Calculated properties

We ran DFT-r2SCAN on Sc5Cu4Al in P4/mmm, No. 123 and found that its modulus of rigidity is 44.7 GPa, its Young's modulus E is 115 GPa, its Poisson ratio (ν) is 0.29, its crystallographic density Dx is 4.81 g/cm³, its inverse volume compressibility is 92.5 GPa and its universal elastic anisotropy index is 0.70.
When Y3Mg2Zn2 in C2/m is calculated with DFT-r2SCAN, the modulus of rigidity is 26.5 GPa, the Young's modulus E is 67.8 GPa, the Poisson ratio (ν) is 0.28, the crystallographic density Dx is 4.41 g/cm³, the inverse volume compressibility is 51.3 GPa and the universal elastic anisotropy index is 0.96.